Simulation summary

[HSE06 on r2SCAN geometries] amorphous InGaZnO4 (a-InGaZnO4), Zn atom (bonded to 5 O; 3.69 Å from the defect) at an O vacancy holding two H (charge +2; as one H on metal and a hydroxyl; the missing O was bonded to 3 In and 1 Ga; nearest metals In at 2.1 Å, In at 2.2 Å, Ga at 2.3 Å, In at 2.4 Å and Ga at 3.4 Å) (remark: such values missed their lab check; a learned potential made the glass): ⁶⁷Zn quadrupolar coupling constant C_Q = -23.4 MHz